First-principles data

fully dehydroxylated α-quartz SiO2(0001) surface terminated by siloxane bridges, reaction Ta(NMe2)5 → Ta(NMe2)4* + NMe2* (dissociative adsorption), lateral cell size 1.44 nm² / r2SCAN+rVV10 (remark: this method missed its lab check on barriers; may be largely strain) / activation barrier (from the adsorbed state) 3.55 eV / transition-state energy (relative to the separated reactants) 2.87 eV / overall barrier (largest rise from any state to a later one) 3.55 eV
Si(111), with one OH on each top Si atom, etch step (*Si)3Si(OH) + HCl(g) → (*Si)3SiCl + H2O(g) (HCl replacing OH), 1.15 nm² cell / r2SCAN+rVV10 (remark: this method missed its lab check on barriers; a higher saddle may lie on the way; the saddle covers only a later part of the step) / activation barrier (from the adsorbed state) 0.61 eV
bare α-Al2O3(1-102) slab, etch step PF3(g) → F (on 1 Al) + PF2 (on 2 Al and 1 O) (PF3 breaking its P-F bond), 1.22 nm² slab model / r2SCAN+rVV10 (remark: not checked against measurements; the path starts from an adduct; the saddle covers only a later part of the step) / activation barrier (from the start of the path) 0.01 eV / transition-state energy (relative to the separated reactants) -1.96 eV
β-Si3N4(0001) with F and NH coverages of 6.0 and 6.0 nm⁻², etch step (*N)2(*NH)SiF + HF(g) → (*N)(*NH)SiF2 + *NH (HF breaking the Si-N back bond (to *N)), 1.50 nm² slab model / r2SCAN+rVV10 (remark: this method missed its lab check on barriers) / activation barrier (from the adsorbed state) 1.07 eV / transition-state energy (relative to the separated reactants) 0.84 eV
otherwise clean Ge(001)-2×1 with in-plane strain ε∥ = +1.5%, reaction SiH3* → SiH2* + H* (decomposition of an adsorbed fragment; the group's H moves to a surface Ge atom that is three or more bonds from its site, and its Si atom bonds to a surface Ge atom that is two bonds from its site) at the two atoms of one dimer (Ge-SiH3 and Ge-H), lateral cell area of 2.64 nm² / RPBE//r2SCAN+rVV10 (remark: r2SCAN+rVV10 missed its lab check on barriers; a lower path may exist; other bonds change too; the products lie above the transition state; the saddle covers only part of the step) / activation barrier 1.44 eV